Simulation summary

Compound; Functional; Remark; Result
adsorbed Ti monomer on compressively strained Cu(110) (3%, biaxial); transition-state theory on PBEsol with r²SCAN+rVV10's prefactor; "not checked against measurements; the adatom is metastable, as it's lower once it enters or rearranges the surface; the prefactor is assumed, and may be tenfold off"; exchange rate per path with a surface atom at 25 °C 1.2e+11 s⁻¹
a single Ti adatom on Al(111) under 1.5% of biaxial tension; transition-state theory on PBEsol with r²SCAN+rVV10's prefactor; "not checked against measurements; the prefactor is assumed, and may be tenfold off"; "exchange rate per path with a surface atom at 25 °C 250000 s⁻¹; exchange rate per path with a surface atom at 100 °C 6.6e+06 s⁻¹; exchange rate per path with a surface atom at 250 °C 2.8e+08 s⁻¹; exchange rate per path with a surface atom at 400 °C 2.2e+09 s⁻¹"
isolated Ir adatom on Au(111) under 1.5% biaxial tensile strain; transition-state theory on PBEsol with r²SCAN+rVV10's prefactor; "not checked against measurements; functionals disagree on its spin; the prefactor is assumed, and may be tenfold off"; "exchange rate per path with a surface atom at 25 °C 1.2 s⁻¹; exchange rate per path with a surface atom at 100 °C 350 s⁻¹; exchange rate per path with a surface atom at 250 °C 240000 s⁻¹; exchange rate per path with a surface atom at 400 °C 8.7e+06 s⁻¹"